At the PBEsol (partly with r²SCAN force constants) + T-matrix level, a substitutional tellurium impurity (Te_Si) in Si (q = +1, spin S = 1/2) (remark: not checked against measurements; leaves out scattering by the defect's spin or reorientation; from a small supercell, whose images affect the defect strongly; sensitive to a small gap between the defect's levels) shows a lowest resonant phonon-scattering frequency (sharp or broad, from the scattering phase shifts) of 2.2 THz.